{"formula": "CaV4O11", "sg": "Cmcm", "xc": "r²SCAN", "electronic part of the relative permittivity at the r²SCAN level": 3.87}